Simulation summary

crystal & system & method & remark & result \\
\hline
amorphous SiO₂ with 4.1 OH/nm² & reaction C10H23OSi* + H* → C10H24OSi at a full inhibitor layer of (dimethylamino)dimethyl(octyl)silane (bound by SiMe2(nOct)(NMe2) + H* → SiC10H23* + C2H7N; 2.8 per nm²), in-plane cell area 1.45 nm² & transition-state theory on r2SCAN+rVV10 & this method missed its lab check on layers' densities and losses; one patch of a glass that a learned potential made; the slab has a lower form; with estimated vibrations & Arrhenius activation energy of the gaseous product's desorption step, 250 °C 1.04 eV; log10 of the product desorption prefactor in s⁻¹ (250 °C) 19.5; log10 of the desorption rate constant of the gaseous product in s⁻¹ at 250 °C 9.4 \\
bare W(110) surface & tetrakis(dimethylamido)zirconium adsorbed on a full inhibitor layer of aniline (bound by aniline → C6H6N* + ½ H2; 2.7 per nm²), less one molecule per cell,, 10 Pa gas pressure, 1.48 nm² cell & transition-state theory on optB88-vdW//r2SCAN+rVV10 & not checked against measurements; its electronic state is in doubt; with estimated vibrations & log10 θ_eq of the intact molecule at 250 °C, neglecting reactions -5.0 \\
amorphous HfO₂ with 6.7 OH/nm² & Ge2H6 adsorbed, in-plane cell area 1.19 nm² & transition-state theory on r2SCAN+rVV10 & not checked against measurements; one patch of a glass that a learned potential made & molecular desorption activation energy from the local Arrhenius slope at 250 °C 0.52 eV; log10(ν_des / s⁻¹) for desorption of the intact molecule at 250 °C 15.4; base-10 logarithm of the rate constant for desorption of the intact molecule in s⁻¹ at 150 °C 9.3; base-10 logarithm of the rate constant for desorption of the intact molecule in s⁻¹ at 250 °C 10.5; base-10 logarithm of the rate constant for desorption of the intact molecule in s⁻¹ at 350 °C 11.3; base-10 logarithm of the rate constant for desorption of the intact molecule in s⁻¹ at 450 °C 11.8 \\
hydroxylated monoclinic ZrO2(-111), with 4.5 bridging OH per nm², carrying the product of O-H* + Ru(PhEt)(Et-chd) → O-Ru(PhEt)(Et-chd·H)* & reaction Ru(PhEt)(Et-chd·H)* + H2 → RuH(PhEt)* + Et-chd·H2, in-plane cell area 1.33 nm² & r2SCAN+rVV10 & not checked against measurements; a lower path may exist; its electronic state is in doubt; the saddle may be that of another motion & activation barrier relative to the adsorbed state 1.49 eV; transition-state level, with the zero of energy at the separated reactants 1.24 eV \\
wurtzite-structure (B4) CoO(0001) with 5.7 bridging OH per nm², standing in for the native oxide of cobalt & reaction O-H* + RuCpEt(CO)2 → O-RuEt(CO)2* + CpH (RuCpEt(CO)2 = dicarbonyl(cyclopentadienyl)(ethyl)ruthenium), 10 Pa gas pressure, 1.40 nm² cell & transition-state theory on HSE06-D3(BJ)//r2SCAN+rVV10 & r2SCAN+rVV10 missed its lab check on sticking probabilities & Arrhenius activation energy of the reaction from the adsorbed state at 250 °C 1.78 eV; log10 of the surface reaction rate constant relative to the adsorbed state, k in s⁻¹, T = 250 °C -5.2; log10 of the backward rate constant (s⁻¹) at 250 °C 7.6; base-10 logarithm of the reactive sticking coefficient, 250 °C -15.9 \\
amorphous Si3N4 with 4.3 NH2 and 4.3 NH per nm², carrying the product of N-H* + CoCp2 → N-Co(C5H5)* + CpH & reaction Co(C5H5)* + H2 → CoH(C5H5)* + H* (with that H on an atom that held the fragment), in-plane cell area 1.16 nm² & rev-vdW-DF2//r2SCAN+rVV10 & not checked against measurements; a bond of the adsorbed molecule is much longer than in the gas; includes a rearrangement of the surface; its edge-sharing tetrahedra may be unusually reactive; one patch of a glass that a learned potential made; the precursor's own reaction is doubtful; the reference surface relaxed to a lower form; the slab has a lower form & activation barrier relative to the adsorbed state 0.77 eV \\
Ru(0001) surface with a full monolayer of hydrogen adsorbed at fcc sites & reaction RuCp2 → Ru(C5H5)* + C5H5* (RuCp2 = bis(cyclopentadienyl)ruthenium), in-plane cell area 1.01 nm² & r2SCAN+rVV10 & not checked against measurements & E(adsorbed products) − E(separated reactants), with the surface annealed 0.19 eV \\
hydroxylated rutile-type SnO₂(110) with 4.7 μ1-OH and 4.7 μ2-OH per nm² & bis(ethylcyclopentadienyl)ruthenium adsorbed on a full inhibitor layer of (dimethylamino)trimethylsilane (bound by SiMe3(NMe2) + H* → SiC3H9* + C2H7N; 2.3 per nm²), in-plane cell area 1.29 nm² & r2SCAN+rVV10 & sensitive to the slab's thickness & d_min(Ru_molecule–H_inhibitor) 3.19 Å; Ru height of the precursor above the pristine layer's top heavy atom 3.3 Å; Bader net charge of the adsorbate 0.04 e \\
unpassivated a-Al₂O₃ slab without adsorbates & reaction Ru(dmbd)(CO)3 → Ru(dmbd)(CO)2* + CO (Ru(dmbd)(CO)3 = tricarbonyl(2,3-dimethylbutadiene)ruthenium), 10 Pa gas pressure, 1.11 nm² cell & transition-state theory on HSE06-D3(BJ)//r2SCAN+rVV10 & r2SCAN+rVV10 missed its lab check on sticking probabilities; one patch of a glass that a learned potential made & log10 of the net rate per site in s⁻¹ at 150 °C, for this reaction in the absence of competing ones -3.3; log10 of the net rate per site in s⁻¹ at 250 °C, for this reaction in the absence of competing ones -3.0; log10 of the net rate per site in s⁻¹ at 350 °C, for this reaction in the absence of competing ones -2.8; log10 of the net rate per site in s⁻¹ at 450 °C, for this reaction in the absence of competing ones -2.7 \\
amorphous MoO3 with 4.1 OH per nm² (a model of molybdenum's native oxide), carrying the product of O-H* + MoO2(acac)2 → O-MoO2(acac)* + Hacac & H2 adsorbed, in-plane cell area 1.46 nm² & transition-state theory on HSE06-D3(BJ)//r2SCAN+rVV10 & not checked against measurements; one patch of a glass that a learned potential made; the precursor's own reaction is doubtful & molecular desorption activation energy from the local Arrhenius slope at 250 °C 0.02 eV; base-10 logarithm of the rate constant for desorption of the intact molecule in s⁻¹ at 150 °C 12.0; base-10 logarithm of the rate constant for desorption of the intact molecule in s⁻¹ at 250 °C 12.1; base-10 logarithm of the rate constant for desorption of the intact molecule in s⁻¹ at 350 °C 12.1; base-10 logarithm of the rate constant for desorption of the intact molecule in s⁻¹ at 450 °C 12.1 \\
bare TiN(100) & reaction [C8H17O3P]H* + MoO2Cl2 → [C8H17O3P]MoOCl2(OH)* at a full inhibitor layer of octylphosphonic acid (bound by OctPO3H2 → PC8H18O3* + ½ H2; 5.0 per nm²), 1.78 nm² cell & r2SCAN+rVV10 & - & shorter of the two reacting H-O distances at the TS 1.11 Å; longer reacting H-O distance at the transition state 1.39 Å; length of the reacting Mo–O bond in the transition-state structure 2.17 Å \\
bare Cu(111) & (1-ethyl-1,4-cyclohexadiene)(ethylbenzene)ruthenium adsorbed on a full inhibitor layer of acetylacetone (enol) (bound by Hacac → C5H7O2* + ½ H2; 2.7 per nm²), 1.48 nm² cell & transition-state theory on rev-vdW-DF2//r2SCAN+rVV10 & not checked against measurements; with estimated vibrations & base-10 logarithm of the rate constant for desorption of the intact molecule in s⁻¹ at 150 °C 12.6 \\
bare Ir(111) surface & bis(cyclopentadienyl)ruthenium adsorbed, in-plane cell area 1.02 nm² & transition-state theory on r2SCAN+rVV10 & crowded by its periodic images; the adsorbed molecule has a nearly broken bond & molecular desorption activation energy from the local Arrhenius slope at 250 °C 2.42 eV; log10(ν_des / s⁻¹) for desorption of the intact molecule at 250 °C 18.2; base-10 logarithm of the rate constant for desorption of the intact molecule in s⁻¹ at 150 °C -10.7; base-10 logarithm of the rate constant for desorption of the intact molecule in s⁻¹ at 250 °C -5.1; base-10 logarithm of the rate constant for desorption of the intact molecule in s⁻¹ at 350 °C -1.4; base-10 logarithm of the rate constant for desorption of the intact molecule in s⁻¹ at 450 °C 1.3 \\
bare Mo(110) surface & reaction MoO2Cl2 → MoO2Cl* + Cl* at a full inhibitor layer of pinacolborane (bound by HBpin → BC6H12O2* + ½ H2; 2.6 per nm²), 10 Pa gas pressure, 1.54 nm² cell & transition-state theory on rev-vdW-DF2//r2SCAN+rVV10 & not checked against measurements; from a constrained structure, not a true saddle; its electronic state is in doubt; the adsorbed precursor is ionized, so this holds only at about one per cell; the top may be a constrained point on the way into the layer; with estimated vibrations & log10 of the surface reaction rate constant relative to the adsorbed state, k in s⁻¹, T = 400 °C 0.7 \\
bare cubic TaN(100), distorted & full inhibitor layer of 3-hexyne (bound by hexyne → C6H9* + ½ H2), 1.54 nm² cell, 3.2 molecules per nm² & r2SCAN+rVV10 & its electronic state is in doubt & average length of the C–Ta bonds anchoring the molecules to the surface 2.12 Å; mean net Bader charge of the largest adsorbed fragment per molecule -1.12 e; change in surface dipole moment per simulation cell from the uninhibited surface (positive when its positive end faces outward) -0.12 e Å \\
(0001)-oriented 4H-SiC whose topmost Si atoms each carry one chemisorbed H & MoCl5 adsorbed, 10 Pa gas pressure, 0.98 nm² cell & transition-state theory on optB88-vdW//r2SCAN+rVV10 & not checked against measurements; on the hexagonally stacked one of this polytype's two terraces & log10 θ_eq of the intact molecule at 250 °C, neglecting reactions -8.8 \\
amorphous Ta2O5 with 4.7 OH per nm², carrying the product of Ru(PhEt)(Et-chd) → RuC8H12* + C8H10* (and then C8H10 leaves to the gas) & H2 adsorbed, 1.27 nm² cell, gas at 10 Pa & transition-state theory on rev-vdW-DF2//r2SCAN+rVV10 & not checked against measurements; includes a rearrangement of the surface; one patch of a glass that a learned potential made; the precursor's own reaction is doubtful; the slab has a lower form & log10 θ_eq of the intact molecule at 250 °C, neglecting reactions -9.4 \\
bare Pt(111) & (1,3-cyclohexadiene)(p-cymene)ruthenium adsorbed, 1.07 nm² cell, gas at 10 Pa & transition-state theory on rev-vdW-DF2//r2SCAN+rVV10 & this method missed its lab check on desorption; crowded by its periodic images; its electronic state is in doubt; the adsorbed molecule has a nearly broken bond & log10 θ_eq of the intact molecule at 250 °C, neglecting reactions 0.0 \\
pristine C54-TiSi₂(001) & reaction HfCp(OMe)3 → C8H13HfO3* + H* (by C-H scission; HfCp(OMe)3 = (cyclopentadienyl)trimethoxohafnium), 10 Pa gas pressure, 1.57 nm² cell & transition-state theory on r2SCAN+rVV10 & this method missed its lab check on sticking probabilities; assumes that the H is carried off; other bonds change too; the slab has a lower form & log10 of the net rate per site in s⁻¹ at 150 °C, for this reaction in the absence of competing ones 3.1; log10 of the net rate per site in s⁻¹ at 250 °C, for this reaction in the absence of competing ones 4.1; log10 of the net rate per site in s⁻¹ at 350 °C, for this reaction in the absence of competing ones 4.1; log10 of the net rate per site in s⁻¹ at 450 °C, for this reaction in the absence of competing ones 4.0 \\
amorphous InGaZnO₄ with 6.9 OH/nm² & MoOCl4 adsorbed, in-plane cell area 1.16 nm² & r2SCAN+rVV10 & not checked against measurements; includes a rearrangement of the surface; one patch of a glass that a learned potential made; the adsorbed molecule has a nearly broken bond; the slab has a lower form & molecular ΔE_ads (negative for binding) -2.63 eV \\